{"formula": "polar orthorhombic HfO2", "sg": "Pca21", "case": "lanthanum incorporated on the hafnium sublattice (La_{Hf})", "xc": "HSE06", "remark": "the host may rearrange around La_Hf(+2); shallow levels aren't counted", "highest thermodynamically stable charge state [e]": 2}
{"formula": "4H-SiC", "sg": "P63mc", "case": "pair made of interstitial carbon and a hydrogen interstitial defect (C_{i}–H_{i})", "xc": "HSE06", "remark": "shallow levels aren't counted", "highest thermodynamically stable charge state [e]": 1, "minimum stable charge [e]": -1}